Q: What does PBEsol give for RuRh3Co2 in P3m1, no. 156?
A: The bulk modulus K is 276 GPa.

Q: What does PET-OMat-S (machine-learned potential) give for CoRu3Cu2Al6 in I4mm, no. 107?
A: The bulk modulus K is 162 GPa.

Task: estimate the EAM (force field) result for TaAgPt3 in Cm, no. 8.
Answer: bulk modulus K 173 GPa

Q: What does PBEsol give for Cr4ZnC2P in P-6m2, no. 187?
A: The bulk modulus K is 212 GPa.

Q: What does MACE-MPA-0 (machine-learned potential) give for Ti3CoIr2Rh3Al3 in Imm2 (remark: doubtful: it relaxed to a cell whose proportions differ from the given one's by over 8%)?
A: The bulk modulus K is 216 GPa.

Task: estimate the PBEsol result for Ti4Cu3 in P6/mmm, no. 191.
Answer: bulk modulus K 141 GPa

Q: What does PET-OMat-S (machine-learned potential) give for SnSi6C7 in R3, no. 146?
A: The bulk modulus K is 192 GPa.

Task: estimate the PBEsol result for PdTl2Cl6 in Fm-3m.
Answer: bulk modulus K 20 GPa

Q: What does MACE-MPA-0 (machine-learned potential) give for Ta5Te4 in I4/m, no. 87?
A: The bulk modulus K is 22 GPa.

Q: What does r2SCAN give for Au6CuAgSn6 in R3?
A: The bulk modulus K is 64 GPa.

Task: estimate the MACE-MPA-0 (machine-learned potential) result for Ta5Nb3C4 in Cm.
Answer: bulk modulus K 271 GPa

Q: What does MACE-MPA-0 (machine-learned potential) give for TiNbCo2Pt2Al2 in C222, no. 21?
A: The bulk modulus K is 195 GPa.

Q: What does PET-OMat-S (machine-learned potential) give for MgMnIn4Se8 in R3m, no. 160?
A: The bulk modulus K is 50 GPa.

Task: estimate the r2SCAN result for CuAgAl2S3Te in P1, no. 1.
Answer: bulk modulus K 68 GPa

Q: What does SevenNet-0 (machine-learned potential) give for Ti4MnCo5 in P4/mmm, no. 123?
A: The bulk modulus K is 132 GPa.

Q: What does MACE-MPA-0+D3(BJ) (machine-learned potential) give for MgCd2HgTe4 in P3m1?
A: The bulk modulus K is 38 GPa.

Task: estimate the MACE-MPA-0 (machine-learned potential) result for Ca2CdAsBi in Cmc21, no. 36.
Answer: bulk modulus K 37 GPa

Task: estimate the PBEsol result for FeCo5Al6 in Cmmm, no. 65.
Answer: bulk modulus K 195 GPa

Q: What does PBEsol give for Sr3PtGa3Ge2 in P-62m?
A: The bulk modulus K is 59 GPa.

Q: What does PBEsol give for LiFeHfTiO6 in R3, no. 146?
A: The bulk modulus K is 142 GPa.

Task: estimate the PBEsol result for Nb4AlC2As in P-6m2, no. 187.
Answer: bulk modulus K 196 GPa

Q: What does EAM (force field) give for CoCuAl3 in R3m, no. 160?
A: The bulk modulus K is 85 GPa.

Task: estimate the r2SCAN result for Rh4CoGa5 in P4/mmm, no. 123 (remark: doubtful).
Answer: bulk modulus K 197 GPa

Task: estimate the MACE-MPA-0 (machine-learned potential) result for Hf3TiMo4N4 in I4mm.
Answer: bulk modulus K 271 GPa

Task: estimate the MACE-MPA-0 (machine-learned potential) result for Mg4Rh2PtAu in R-3m, no. 166.
Answer: bulk modulus K 109 GPa

Task: estimate the PBEsol result for Cd4HgTe5 in I-4m2, no. 119.
Answer: bulk modulus K 41 GPa

Task: estimate the r2SCAN result for BaSr4Ca in Amm2.
Answer: bulk modulus K 12 GPa

Task: estimate the HSE06 result for PdNi2Si2 in P4/mbm.
Answer: bulk modulus K 202 GPa

Q: What does PBEsol give for Na5Cl4Br in C2/m, no. 12?
A: The bulk modulus K is 25 GPa.

Q: What does PBEsol give for RbAgPtF6 in P312?
A: The bulk modulus K is 22 GPa.

Task: estimate the PBEsol result for RaPo3 in P4/mbm, no. 127.
Answer: bulk modulus K 32 GPa

Q: What does PBEsol give for Zn2Al7 in P-31m?
A: The bulk modulus K is 84 GPa.